Simulation summary

bixbyite yttria, hafnium–calcium defect pair (Hf_Y–Ca_Y), charge -1, spin 1/2, on the Y site with 6 O at a mean 2.28 Å and the Y site with 6 O at a mean 2.28 Å, about C1 symmetry, nucleus: Y with 6 O at 2.24 to 2.38 Å, 3.79 Å from the atom with the most spin
functional: HSE06
remark: hardly checked against measurements for such a metal; the orbital term is left out, and may be large; the isotropic part lacks core polarization
principal ⁸⁹Y hyperfine value (smallest in size): -17.9 MHz
principal ⁸⁹Y hyperfine value (middle in size): -18.9 MHz
principal ⁸⁹Y hyperfine value (largest in size): -26.3 MHz

clean rutile TiO2(110), ordered monolayer of the alcohol C18H38O (R-OH → RO* + H*, R = octadecyl, H* on a surface anion)
functional: rev-vdW-DF2
remark: this kind of calculation missed its lab check; sensitive to the slab's thickness; at one density or more, not every molecule is bonded to the surface; at one density or more, protons moved, so the layer isn't quite the equation's product
packing density with the lowest energy per molecule (out of 2.61, 3.49 and 5.23): 3.49 molecules/nm²

clean rutile SnO2(110), ordered monolayer of the carboxylic acid C3H6O2 (R-COOH → RCOO* + H*, R = ethyl, H* on a surface anion)
functional: optB88-vdW on rev-vdW-DF2 geometries
remark: not checked against measurements; sensitive to the slab's thickness; a small difference, which magnifies errors
reaction energy per added molecule (on going from 2.33 to 3.11 per nm², negative if favourable): -2.1 eV

hydroxylated (010) surface of β-Ga2O3 with terminal and bridging OH densities of 5.8 and 5.8 nm⁻², respectively, reaction O-H* + Zr(NMe2)4 → O-Zr(NMe2)3* + HNMe2 (first ligand exchange), 1.37 nm² surface cell
functional: r²SCAN+rVV10
remark: this method missed its lab check on barriers; a barrierless path may exist; a surface atom is also pulled from its site; other bonds change too; the path ends above the lowest product, and the step's own rise may be far lower
overall barrier (largest rise from any state to a later one, desorption included): 0.97 eV

the gas-phase ligand exchange Ru(acac)2(CO)2 + SiH2I2 → Ru(acac)I(CO)2 + SiH2IOC(CH3)(CHC(CH3)(O)), acac: acetylacetonate
functional: transition-state theory with Eckart tunneling on r²SCAN-D4//ωB97X-D3(BJ) (ωB97X-V for some structures)
remark: not checked against measurements
log10 of the rate constant in cm³ molecule⁻¹ s⁻¹ (100 °C, high-pressure limit): -26.7
log10 of the rate constant in cm³ molecule⁻¹ s⁻¹ (200 °C, high-pressure limit): -24.5
log10 of the rate constant in cm³ molecule⁻¹ s⁻¹ (300 °C, high-pressure limit): -23.0
log10 of the rate constant in cm³ molecule⁻¹ s⁻¹ (400 °C, high-pressure limit): -22.0

clean 2×1-reconstructed Si(001) surface, band of the Si-H stretch of SiH3 bonded to C (the lower in wavenumber of 2 such; 2 modes per cell) at the reacting site after the step SiH4(g) → SiH3* + H* (at the two atoms of one dimer (bare Si and bare C)), cell area 2.4 nm²
functional: rev-vdW-DF2
remark: not checked against measurements; another conformer than in r2SCAN+rVV10; the product may have lower forms
infrared intensity (per cell, field normal to the surface): 21 km/mol

near-interface N vacancy in Si3N4/GaN(1-100), within a-Si3N4, 5.2 Å beyond interface 2, first shell of 3 Si
functional: HSE06
remark: one site in one model; this method missed its lab check
isotropic Si-29 hyperfine coupling of the atom with the most spin (charge state 0): -1004.0 MHz

a-InGaZnO (In:Ga:Zn = 2:1:1), O atom (bonded to 4 In; 2.79 Å from the defect) at an O vacancy with one H 2.6 Å away (charge -1; as H on metal; the missing O was bonded to 2 In and 2 Zn; the metals nearest to the vacant site are Zn at 1.6 Å, In at 1.9 Å, In at 2.1 Å, Zn at 2.5 Å and Zn at 3.5 Å)
functional: HSE06 on r²SCAN geometries
remark: such values missed their lab check; a learned potential made the glass; metals trap two of the electrons, and in HSE06 such forms are almost never as stable as charge +1
quadrupole coupling C_Q of ¹⁷O: 2.34 MHz

α-As2Te3 [C2/m], Ni on As's site, on the 4i site with 6 Te neighbours at a mean 2.88 Å, with the pure elements as reservoirs
functional: HSE06
remark: a hybrid suits this metal reservoir poorly; not checked against measurements
formation energy with Fermi level in mid gap: -0.71 eV
most stable charge with Fermi level in mid gap: -1 e
formation energy with Fermi level at valence band top (charge +1): -0.49 eV
formation energy with Fermi level at valence band top (charge 0): -0.46 eV
formation energy with Fermi level at valence band top (charge -1): -0.34 eV

a-GaZnO (Ga:Zn = 1:5), O atom (bonded to 3 Ga at 1.83 to 1.90 Å), defect-free, melt-quenched sample 5
functional: r²SCAN with semicore states
remark: such values missed their lab check; a learned potential made the glass
quadrupole coupling C_Q of ¹⁷O: 5.64 MHz

H interstitial near the interface of pseudomorphic Al0.5Ga0.5N with GaN(0001), 2.4 Å into the Al0.5Ga0.5N from interface 1, the Ga face, (0001), of GaN against Al0.5Ga0.5N, bonded to 1 N at charge +1, bonded to 1 Al + 2 Ga at charge -1
functional: TASK
remark: one site in one model; the same calculation in HSE06 missed its lab check
transition level above valence band of GaN (+1/-1): 2.29 eV

α-cristobalite SiO2(101) surface with 4.9 single silanol groups per nm², band of the skeletal bend at CH bonded to two C and Hf (the lower in wavenumber of 2 such; 4 modes per cell) at the reacting site after the step O-H* + HfCp2Me2 → O-Hf(C5H5)2Me* + CH4, cell area 1.6 nm²
functional: r²SCAN+rVV10
remark: such values missed their lab check in r2SCAN+rVV10; the product may have lower forms
harmonic wavenumber of the band's lowest mode: 624 cm-1
harmonic wavenumber of the band's highest mode: 631 cm-1

wurtzite-type GaN with strontium substituted on 25% and titanium on 25% of the cation sites, zero stress, one Ga24Sr12Ti12N48 special quasirandom structure (SQS)
functional: r²SCAN+rVV10
mean Born effective charge of N (perpendicular to c): -2.89 e
mean Born effective charge of N (along c): -2.94 e

aqueous cleavage of the Ge-O bond of Ge(GeH3)2(OH)-OGeH3 (a cluster model of germanium's native oxide) by water, direct pathway with no adduct intermediate, in pure water, 3 extra water molecules treated explicitly
functional: ωB97M-V/SMD//B3LYP-D4
remark: this method missed its lab check
Gibbs energy of the reactant complex relative to the separated reactants (25 °C): 10.7 kJ/mol
Gibbs energy of the transition state relative to the separated reactants (Ge-O forms, Ge-O breaks and 2 H transfers, 25 °C): 94.7 kJ/mol
Gibbs energy of the product complex relative to the separated reactants (25 °C): 17.7 kJ/mol

regular Ge-Ge bond with 2 added H atoms near the GeO2/Ge(001) interface, Ge side of interface 1, d = 1.1 Å
functional: r²SCAN
remark: one site in one model; one charge is only metastable; the passivant doesn't stay bonded at the defect; its depth differs with its charge; the same calculation in HSE06 missed its lab check
transition level above valence band of Ge (+2/0): -0.04 eV

HfO2/SiO2 on Si(001), O atom (bonded to 1 B at 1.36 Å and 1 Si at 1.67 Å with an angle of 136°; bonded to the added B; 0.3 Å into the Si from the Si/SiO2 interface at the channel's upper face) at a Si dangling bond (backed by two Si and one O) with B in place of the Si (charge 0; 1.0 Å into the Si from the Si/SiO2 interface at the channel's upper face) in a stack
functional: HSE06 ΔSCF
remark: atoms' shifts narrowly missed their lab check; one small model of the interface; includes this model's interface dipole
core-level O 1s binding-energy shift (relative to the mean line inside the amorphous SiO2 on the channel's upper face without the defect): -0.61 eV